r2SCAN meta-GGA run on CuGeSiP3 in Cm, (010) face, 3.7 Å slab finished: CBM depth below vacuum = 4.41 eV
vdW-DF-cx run on Y2VAsO8 in I-4m2, (100) face, 7.1 Å slab finished: CBM depth below vacuum = 3.97 eV
DFT (PBEsol) run on In3Ga3STe5, neutral Te-on-S antisite in a sheet, 60-atom cell (remark: doubtful) finished: CBM depth below vacuum = 3.90 eV
HSEsol run on MgCd2Cl6, V_{Cl}^{×} center (next to 3 Cd) in a sheet, calculated in a cell of 27 atoms (remark: doubtful) finished: CBM depth below vacuum = 4.64 eV
HSE06 hybrid DFT run on Sc2Se3 in P2_1/m, (010) face, 7.6 Å slab finished: CBM depth below vacuum = 4.03 eV
HSE06+D3(BJ) run on ordered W0.5Mo0.5S2 in Cmm2, two-dimensional structure, thickness of 3 layers finished: CBM depth below vacuum = 4.07 eV
GAM run on ordered Ga0.5Al1.5NP in P3m1, (11-20) face, 7.0 Å slab finished: CBM depth below vacuum = 3.66 eV
DFT (PBEsol) run on Ba3In2O4S2 in I4/mmm, (101) surface, 8.4 Å film finished: CBM depth below vacuum = 4.04 eV
DFT (PBEsol) run on ordered CdS0.75Te0.25 in R3m, (11-20) face, 4.2 Å slab finished: CBM depth below vacuum = 3.72 eV
DFT-LDA run on MgIn2Po4 in I-42m, (101) face, 17.1 Å slab finished: CBM depth below vacuum = 4.48 eV
DFT (PBEsol) run on BaSn2O3 in Imma, (001) surface, 15.4 Å film finished: CBM depth below vacuum = 3.32 eV
HLE16 run on RaAg2SiSe4 in I222, (001) surface, 8.4 Å film finished: CBM depth below vacuum = 3.97 eV